According to HSE06@PBE, monoclinic ordered Sn₁.₅Ge₁.₅N₄ (space group C2) has a calculated band gap of 1.80 eV. According to PBE, rhombohedral BiFe₂LaO₆ (space group R3) (remark: doubtful) has a m_e* of 3.39 mₑ. According to HSEsol, an ultrathin sheet of InTe (indium monotelluride) has an electron affinity (EA) of 3.61 eV. At the PW91 level, cubic perovskite CaMoO₃ (at p = 3 GPa) shows a D(E) averaged from about 0.2 eV below to about 0.2 eV above E_F of 0.361 states/eV per atom. According to PET-OMat-S+D3(BJ) (machine-learned potential), rhombohedral RbAsF₆ (rubidium hexafluoroarsenate) (space group R3̄) (at p = 12 GPa) has an average volume per atom of 12.3 A^3/atom. At the r²SCAN level, orthorhombic O₅SbTa (space group Cmcm) shows a m_e* of 0.43 mₑ. At the r²SCAN level, MgZnSn2O6 (space group R3) shows an elastic stiffness coefficient c13 of 92.08 GPa, an elastic stiffness coefficient c33 of 236.5 GPa, an elastic stiffness coefficient c44 of 53.50 GPa, a Voigt-Reuss-Hill Poisson ratio ν_VRH of 0.316, a longitudinal sound speed in the polycrystalline material of 6.434 km s⁻¹ and a transverse elastic wave velocity in the polycrystal of 3.337 km s⁻¹. At the rVV10 level, 2H-tungsten ditelluride shows an a-axis lattice constant of 3.597 Å, a unit cell dimension c of 14.26 Å, a ρ of 9.126 g/cm³, an average nearest-neighbour interatomic distance of 2.768 Å and a smallest separation between any tungsten atom and another atom of 2.768 Å. Experimentally, WTe2 (orthorhombic, Pmn21) has a density of 9.49 g/cm³. At the HSE06@PBE level, rhombohedral Al₂BaO₆Zr (space group R32) shows a calculated band gap of 5.02 eV. According to PBEsol, SiC (space group F-43m) (on the lattice of GeC) has a bulk modulus of 117 GPa. Measurements on unstrained SiC (β (cubic), F-43m) find a bulk modulus of 224 GPa. According to PBEsol, monoclinic AlN₆Sc₂Y₃ (space group P2/m) has a bulk modulus of 186 GPa. According to MACE-MPA-0 (machine-learned potential), rutile-type vanadium(II) fluoride (+1% biaxial strain parallel to (001), zero out-of-plane strain) has a lowest optical phonon frequency at Γ (imaginary shown as negative) of 78.85 cm⁻¹. According to r²SCAN, GeSSe (space group P1) (remark: doubtful: it includes the strain energy of another functional's geometry) has an E_form of -0.33 eV atom⁻¹. According to SevenNet-0 (machine-learned potential), Cr2FeCoO6 (space group R3) (remark: without LO-TO splitting) has a maximum zone-center phonon frequency (no LO-TO splitting) of 436 cm⁻¹. At the rigid-ion Morse (force field) level, trigonal ordered Mg₀.₅Zn₀.₅O (space group P3m1) (+2% (112̄0) biaxial strain) (remark: without LO-TO splitting) shows a maximum zone-center phonon frequency (no LO-TO splitting) of 626 cm⁻¹. At the PBE level, Ta7NbC8 (space group C2/m) (-1% biaxial strain in the (001) plane) shows an average volume per atom of 11.1 A^3/atom. At the PBEsol level, orthorhombic ordered InP₀.₂₅As₀.₅Sb₀.₂₅ (space group Pmm2) (remark: without LO-TO splitting) shows a maximum zone-center phonon frequency (no LO-TO splitting) of 301 cm⁻¹. At the PBE+D3(BJ) level, SnPtS4 (space group P2/m) (-2% biaxial strain in the (100) plane) shows an E_strain of 9.166 meV per atom and an avg. in-plane stress (+ = tension) of -3.672 GPa. According to vdW-DF-C09, an ultrathin sheet of NbPtS₄ has a WF of 5.23 eV. According to PBE, tetragonal In₂N₇Sc₅ (space group I4/mmm) (uniaxially strained by -1.5% along [001]) has a mean lateral strain ε_lat of 0.400 %. At the GFN1-xTB (tight binding) level, zinc-blende aluminum phosphide shows an average volume per atom of 21.5 A^3/atom. At the MACE-MPA-0 (machine-learned potential) level, hexagonal Sb₄Sn₃ (space group P6₃/m) shows an average volume per atom of 29.3 A^3/atom. According to MACE-MPA-0 (machine-learned potential), FeGaO3 (space group R32) has a G_VRH of 66.23 GPa and a Hill Young's modulus E_H of 171.2 GPa. At the LAK level, orthorhombic AgCu₅Pb₂ (space group Amm2) (in the AgCu₅Sn₂ lattice) shows a D(E) averaged from about 0.2 eV below to about 0.2 eV above E_F of 0.266 states/eV per atom.